1. HfTi2B6 [R-3m, rhombohedral], element: Hf: r²SCAN+rVV10, harmonic RMS displacement of Hf along one axis at 298 K (r2SCAN) 0.04 Å